DD-PBE0 predicts that F_O in amorphous In-Ga oxide (In:Ga = 2:1) (at an O site originally bonded to Ga at 1.81 Å, In at 2.14 Å, In at 2.28 Å) (remark: a learned potential made the glass; not checked against measurements; one site in one model) has a Fermi level, counted upwards from the conduction band minimum, at which the ion takes two electrons and parts into a neutral O vacancy and a distant ion (charge +1) of 0.63 eV.
HISS predicts that fluorine incorporated in place of oxygen in an amorphous oxide of In, Ga and Zn in the atomic ratio 5:1:3 (at an O site originally bonded to Zn at 2.06 Å, In at 2.09 Å, In at 2.12 Å, In at 2.46 Å) (remark: a learned potential made the glass; not checked against measurements; one site in one model) has a Fermi level, counted upwards from the conduction band minimum, at which the ion takes two electrons and parts into a neutral O vacancy and a distant ion (charge +1) of 0.69 eV.
DFT-HSE06 predicts that F on O's site in amorphous In-Ga-Zn oxide (In:Ga:Zn = 10:1:1) (at an O site originally bonded to Ga at 1.86 Å, Ga at 1.87 Å, Zn at 1.97 Å) (remark: a learned potential made the glass; not checked against measurements; one site in one model; includes a lasting rearrangement of the glass) has a Fermi level, counted upwards from the conduction band minimum, at which the ion takes two electrons and parts into a neutral O vacancy and a distant ion (charge +1) of 1.36 eV.
HISS gives fluorine incorporated in place of oxygen in a low-density amorphous InGaZnO₄ network (mass density 5.53 g/cm³) (at an O site originally bonded to Zn at 2.07 Å, In at 2.09 Å, In at 2.15 Å, Zn at 2.17 Å) (remark: a learned potential made the glass; not checked against measurements; one site in one model) a Fermi level, counted upwards from the conduction band minimum, at which the ion takes two electrons and parts into a neutral O vacancy and a distant ion (charge +1) of -0.16 eV.
DFT-HSE06 gives F on O's site in amorphous In-Ga oxide (In:Ga = 1:2) (at an O site originally bonded to Ga at 1.84 Å, In at 2.11 Å, In at 2.19 Å) (remark: a learned potential made the glass; not checked against measurements; one site in one model) a Fermi level, counted upwards from the conduction band minimum, at which the ion takes two electrons and parts into a neutral O vacancy and a distant ion (charge +1) of 0.29 eV.
HISS predicts that fluorine incorporated in place of oxygen in an amorphous oxide of In, Ga and Zn in the atomic ratio 1:2:1 (at an O site originally bonded to Zn at 1.99 Å, In at 2.16 Å, Ga at 2.18 Å, In at 2.23 Å) (remark: a learned potential made the glass; not checked against measurements; one site in one model) has a Fermi level, counted upwards from the conduction band minimum, at which the ion takes two electrons and parts into a neutral O vacancy and a distant ion (charge +1) of 0.10 eV.
HSE06 (relaxed in HSE06) gives F on O's site in amorphous In-Ga-Zn oxide (In:Ga:Zn = 3:1:2) (at an O site originally bonded to In at 2.10 Å, In at 2.18 Å, In at 2.21 Å, In at 2.27 Å) (remark: a learned potential made the glass; not checked against measurements; one site in one model) a Fermi level, counted upwards from the conduction band minimum, at which the ion takes two electrons and parts into a neutral O vacancy and a distant ion (charge +1) of 0.77 eV.
HISS predicts that Cl_O in amorphous In-Zn oxide (In:Zn = 5:1) (at an O site originally bonded to Zn at 1.90 Å, In at 2.09 Å, In at 2.22 Å) (remark: a learned potential made the glass; not checked against measurements; one site in one model) has a Fermi level, counted upwards from the conduction band minimum, at which the ion takes two electrons and parts into a neutral O vacancy and a distant ion (charge +1) of 1.76 eV.
HSE06 (relaxed in HSE06) predicts that Cl_O in amorphous Ga-Zn oxide (Ga:Zn = 2:1) (at an O site originally bonded to Ga at 1.85 Å, Ga at 2.03 Å, Zn at 2.12 Å, Zn at 2.15 Å) (remark: a learned potential made the glass; not checked against measurements; one site in one model) has a Fermi level, counted upwards from the conduction band minimum, at which the ion takes two electrons and parts into a neutral O vacancy and a distant ion (charge +1) of 0.35 eV.
HSE06 (relaxed in HSE06) gives chlorine incorporated in place of oxygen in an amorphous oxide of In, Ga and Zn in the atomic ratio 1:3:2 (at an O site originally bonded to Ga at 1.89 Å, Zn at 1.99 Å, Zn at 1.99 Å, Zn at 2.00 Å) (remark: a learned potential made the glass; not checked against measurements; one site in one model; may include the glass's own relaxation; includes a lasting rearrangement of the glass) a Fermi level, counted upwards from the conduction band minimum, at which the ion takes two electrons and parts into a neutral O vacancy and a distant ion (charge +1) of 0.35 eV.
DFT-r2SCAN gives F on O's site in amorphous In-Ga-Zn oxide (In:Ga:Zn = 3:1:1) (at an O site originally bonded to In at 2.06 Å, In at 2.06 Å, In at 2.17 Å) (remark: a learned potential made the glass; not checked against measurements; one site in one model; it settled at another place or with other bonds; includes a lasting rearrangement of the glass) a Fermi level, counted upwards from the conduction band minimum, at which the ion takes two electrons and parts into a neutral O vacancy and a distant ion (charge +1) of 0.75 eV.
HSE06 (relaxed in HSE06) predicts that fluorine incorporated in place of oxygen in an amorphous oxide of In, Ga and Zn in the atomic ratio 3:2:1 (at an O site originally bonded to Ga at 1.91 Å, In at 2.17 Å, In at 2.21 Å, Zn at 2.24 Å) (remark: a learned potential made the glass; not checked against measurements; one site in one model; includes a lasting rearrangement of the glass) has a Fermi level, counted upwards from the conduction band minimum, at which the ion takes two electrons and parts into a neutral O vacancy and a distant ion (charge +1) of 0.79 eV.
HSE06 (relaxed in HSE06) gives F_O in amorphous In-Zn oxide (In:Zn = 1:1) (mean over sites) (remark: a learned potential made the glass; not checked against measurements; the sites that gave a value needn't be typical; some of the neutral vacancies are shallow in r2SCAN, and may ionise in a larger cell) a Fermi level, counted upwards from the conduction band minimum, at which the ion takes two electrons and parts into a neutral O vacancy and a distant ion (charge +1) of 0.70 eV.
DFT-r2SCAN predicts that chlorine incorporated in place of oxygen in an amorphous oxide of In, Ga and Zn in the atomic ratio 2:1:1 (at an O site originally bonded to Ga at 1.84 Å, Zn at 1.86 Å, In at 2.14 Å) (remark: a learned potential made the glass; not checked against measurements; one site in one model; includes a lasting rearrangement of the glass) has a Fermi level, counted upwards from the conduction band minimum, at which the ion takes two electrons and parts into a neutral O vacancy and a distant ion (charge +1) of 0.85 eV.